| Crystal | Symmetry | Case | experiment | Method | Remark | Result |
|---|---|---|---|---|---|---|
| yttrium zirconium nitride YZrN2 | R-3m, #166 | - | - | PET-OMAD-S (machine-learned potential) | - | atomic volume 12.8 A^3/atom |
| Zr2V2CuAg3Ga8 | Fmm2, #42 | - | - | MACE-MPA-0 (machine-learned potential) | - | compression modulus 97 GPa |
| intermetallic Sc3Co2In4 | P-6, #174 | Fe_Co defect (6-fold site), on 1 of 6 sublattice sites | - | r2SCAN meta-GGA | - | unit-cell parameter a 7.696 Å; lattice constant c 3.386 Å; ⟨d⟩ from the doped site to its 6 NNs 2.671 Å; volume change per atom 0.923 % |
| Nb4InC2Bi | P-6m2 | (11-20) surface, 8.1 Å film | - | HSE06 hybrid DFT | - | E_vac − EF 3.90 eV |
| pyrite-type SnO2 | Pa-3 | Mo substituting for Sn, 12.5% Mo | undoped SnO2 (phase not stated): band gap 3.6 eV (bulk, approximate) | HSE06 hybrid DFT | - | calculated width of the largest electronic gap close to EF 1.307 eV; calculated occupied-unoccupied gap 0.880 eV; net spin magnetic moment per cell 2 Bohr magnetons; largest atomic spin magnetic moment 1.724 Bohr magnetons |
| tantalum niobium nitride Ta2NbN3 | P6_3/mmc, #194 | Ti_Ta defect, on 1 of 16 sublattice sites | - | r2SCAN meta-GGA | - | density of states within about 0.4 eV of the Fermi energy 0.278 states/eV per atom |
| CaCu2Sb2O4Se2 | I4/mmm, #139 | v_Cu^{0} defect, 44-atom host supercell, chemical potentials taken from the elemental phases | - | rVV10 | doubtful: it relaxed to a cell whose proportions differ from the given one's by over 8% | formation energy E_f 0.96 eV |
| ordered Hg0.25Zn0.75Se | P3m1, #156 | Ga_Hg defect, on 1 of 4 sublattice sites | - | GGA-PBEsol | - | substitution energy -0.08 eV |